Computed values

r2SCAN+U predicts that cubic Co3O4 in Fd-3m, no. 227 has an avg. Bader vol. (Co) of 8.3 Å^3 and an avg. Bader vol. (O) of 10.3 Å^3. r2SCAN+U+rVV10 gives triclinic FeH2C8O8F12 in P-1, no. 2 an avg. Bader vol. (Fe) of 9.4 Å^3, an avg. Bader vol. (H) of 1.4 Å^3, an avg. Bader vol. (C) of 3.9 Å^3, an avg. Bader vol. (O) of 15.7 Å^3 and an avg. Bader vol. (F) of 15.1 Å^3. r²SCAN predicts that YZrGa4 in Immm has an avg. Bader vol. (Y) of 15.8 Å^3, an avg. Bader vol. (Zr) of 17.1 Å^3 and an avg. Bader vol. (Ga) of 20.4 Å^3. r²SCAN gives tetragonal MgAgYF6 in P42nm, no. 102 an avg. Bader vol. (Ag) of 19.7 Å^3, an avg. Bader vol. (Y) of 12.6 Å^3, an avg. Bader vol. (Mg) of 4.6 Å^3 and an avg. Bader vol. (F) of 15.7 Å^3. r²SCAN predicts that skutterudite Rh2Ge3Se3 has an avg. Bader vol. (Rh) of 17.9 Å^3, an avg. Bader vol. (Ge) of 17.1 Å^3 and an avg. Bader vol. (Se) of 23.4 Å^3. r²SCAN gives Ca2Rh4InSb3 in P-4m2 an avg. Bader vol. (Ca) of 14.3 Å^3, an avg. Bader vol. (Rh) of 22.6 Å^3, an avg. Bader vol. (In) of 19.2 Å^3 and an avg. Bader vol. (Sb) of 24.0 Å^3. r²SCAN gives MgGaAlGe in R3m an avg. Bader vol. (Mg) of 7.4 Å^3, an avg. Bader vol. (Ga) of 29.9 Å^3, an avg. Bader vol. (Al) of 10.9 Å^3 and an avg. Bader vol. (Ge) of 33.8 Å^3. r²SCAN gives monoclinic Cd3Se3O10 in P21, no. 4 an avg. Bader vol. (Cd) of 15.2 Å^3, an avg. Bader vol. (Se) of 13.0 Å^3 and an avg. Bader vol. (O) of 14.6 Å^3.